Calculated properties

Calculations on zircon-type GdVO₄ with DD-RSH-CAM yield a calculated widest gap near the Fermi level of 5.848 eV, a calculated gap between filled and empty levels of 5.848 eV and a largest spin moment on one atom of 6.989 μB.
Calculations on the (100) surface of MgNb2Ir2 (P4/mbm) (3.8 Å film) with hybrid DFT (HSE06) yield a work function of 4.20 eV.